Simulation summary

r2SCAN+rVV10 run on MoSeTe in Cm finished: shortest Te–X distance (X in the first shell) = 2.705 Å, distance from tellurium to the furthest atom in its first coordination sphere = 2.723 Å